ωB97M-V/SMD//B3LYP-D4 gives the transition state in the aqueous cleavage of the B-O bond of B(OH)2-OSi(OH)3 (a cluster model of borosilicate glass) by water (no further explicit waters, etchant at 1 mol/L, direct path with no adduct; at this point: B-O forms, B-O breaks and H transfer) a Wiberg bond index of the B–O bond to the leaving group of 0.24, an IAO atomic charge at the B centre of 0.94 e, a q_IAO(leaving O) of -1.09 e and a B-O WBO (bond being formed) of 0.84.